Calculated properties

Task: estimate the GGA-PBEsol result for the band of the rock of CH2 bonded to C and N (mixed with the rock of CH3 bonded to C; the lower in wavenumber of 2 such; 2 modes per cell) at the reacting site after the step O-SiMe3* + SiH2(NEt2)2 → O-SiH2(NEt2)* + SiMe3(NEt2) (earlier: SiMe3(NMe2) binds at O-H and loses NMe2 as HNMe2) on α-cristobalite SiO2(101) with 4.9 single silanols per nm² (1.6 nm² cell) (remark: not checked against measurements; the product may have lower forms; rough, from few k-points).
Answer: IIR per cell (in-plane, x + y) 28 km/mol

Q: What does GGA-PBEsol give for the band of the symmetric N-H stretch of NH2 bonded to Hf (the higher in wavenumber of 2 such; one mode per cell) at the reacting site before the step N-HfCl(NH2)2* + NH3 → N-Hf(NH2)3* + HCl (earlier: HfCl4 binds at N-H and loses Cl as HCl, then NH3 replaces the grafted group's Cl with NH2, releasing HCl (twice)) on β-Si₃N₄(0001) with 6.0 NH₂/nm² and 6.0 NH/nm² (simulation cell of 1.5 nm²) (remark: not checked against measurements)?
A: The out-of-plane IR intensity per cell is 0.2 km/mol.

Task: estimate the GGA-PBEsol result for the band of the Ge-H stretch of GeH2 bonded to C and Si (the higher in wavenumber of 2 such; one mode per cell) at the reacting site after the step GeH3CH3(g) → GeH2CH3* + H* (at the two atoms of one dimer (bare Si and bare Si)) on bare silicon (001) surface with a 2×1 reconstruction (simulation cell of 2.4 nm²) (remark: not checked against measurements; the product may have lower forms).
Answer: out-of-plane IR intensity per cell 24 km/mol